At the PBEsol level, RbScHgBr6 (space group #149) shows a mean electron effective mass of 0.63 m_e. At the r²SCAN level, SrLaNS (space group #160) shows a mean electron effective mass of 0.57 m_e. At the r²SCAN level, Pb4ZnS5 (space group #119) shows a mean electron effective mass of 0.58 m_e. At the HSE06 level, GeSn4SeTe4 (space group I4mm) shows a mean electron effective mass of 0.17 m_e. At the r²SCAN level, Be2PdO4 (space group #65) shows a mean electron effective mass of 0.65 m_e. At the WC level, Sr2LaNbO6 (space group #148) shows a mean electron effective mass of 0.82 m_e. According to AM05, In3AsS3 (space group #8) (remark: doubtful: the gap is so narrow that the bands may be inverted) has a mean electron effective mass of 0.11 m_e. According to MS0, Al2Ga2GeSb2Te (space group #5) has a mean electron effective mass of 0.17 m_e. At the r²SCAN level, Be2Cd2HgS5 (space group #160) shows a mean electron effective mass of 0.21 m_e. According to PBEsol+U, LiBaSrCuO4 (space group #47) (remark: doubtful: the gap is so narrow that the bands may be inverted) has a mean electron effective mass of 1.47 m_e. At the rSCAN level, caesium niobate (space group #160) shows a mean electron effective mass of 1.56 m_e. At the optB88-vdW level, AsScSeTe2 (space group #166) shows a mean electron effective mass of 0.09 m_e.